First-principles data

HSE06 predicts that a defect pair of the H interstitial and a vacancy on the O sublattice in polar orthorhombic HfO₂ (#29) (remark: the atom fills the vacancy) has an E_bind (energy released on pairing) for Fermi level in the middle of the gap of 1.17 eV and an E_bind (energy released on pairing) for neutral defects of 2.91 eV.